r2SCAN gives the point defect Te_S (site 1 of 2) in rhombohedral Sc8As3SeS4 [R-3m, No. 166] (sublattice concentration 1/8) a DOS within ~0.4 eV of EF of 0.442 states/eV per atom.

PBEsol gives the point defect Ga_Pt^0 in rhombohedral ScPt2Zn2Ga2 [R-3m, No. 166] (28-atom supercell, referenced to the pure elements) a defect formation energy of 1.2 eV.